Computed values

crystal	space group	system	method	remark	result
Nb3Ta4Mo	P4/mmm	-	r2SCAN meta-GGA	-	cell volume per atom 18 Å³ per atom
Sr2ZrNbO6	Pm, #6	on the lattice of Sr2ZrTiO6	r2SCAN meta-GGA	without LO-TO splitting	highest-frequency Γ mode without LO–TO splitting 771 1/cm